Computed values

Task: estimate the HSE06 on r2SCAN geometries result for an O atom (bonded to 2 In and 2 Zn; 2.52 Å from the defect) at interstitial H (charge -1; as a hydroxyl; nearest metals Zn at 2.1 Å, Zn at 2.3 Å, Zn at 2.4 Å, In at 2.5 Å and In at 2.7 Å) in amorphous In-Ga-Zn oxide (In:Ga:Zn = 2:1:3) (remark: such values missed their lab check; a learned potential made the glass; the structure isn't a minimum in HSE06; metals trap two of the electrons, and in HSE06 such forms are almost never as stable as charge +1; includes a lasting rearrangement of the glass).
Answer: C_Q(¹⁷O) 3.31 MHz

Task: estimate the LAK on r2SCAN geometries result for an O atom (bonded to 1 In and 2 Zn at 1.91 to 2.05 Å) in non-crystalline In-Zn oxide of metal composition In:Zn = 1:3 (defect-free, quenched sample 6) (remark: such values missed their lab check; a learned potential made the glass).
Answer: C_Q(¹⁷O) 3.75 MHz